crystal & symmetry & system & method & remark & surface energy per unit area [J m⁻²] \\
\hline
Zn3S2Se (100) surface & Imm2 & 7.7 Å thick & PBE+D4 & doubtful: it includes the strain energy of another functional's geometry & 0.6 \\